{"formula": "InGaZnO4 in a low-density amorphous state at 5.53 g/cm³", "case": "O atom (bonded to 3 In and 1 Ga; 3.15 Å from the defect) at an O vacancy holding one H (charge +1; as H on metal; the missing O was bonded to 2 In and 1 Zn; nearest metals In at 2.1 Å, In at 2.1 Å, Zn at 2.7 Å, Zn at 3.6 Å and Zn at 3.6 Å)", "xc": "DFT (r2SCAN)", "remark": "not checked against measurements; a learned potential made the glass; without the cell's charged background, about 0.2 eV higher per unit of positive charge; with the core hole its sign may differ", "initial-state O 1s binding-energy shift (relative to its element's mean in the defect-free film) [eV]": 0.34, "initial-state O 1s binding-energy shift (relative to the same atom without the defect) [eV]": 0.11}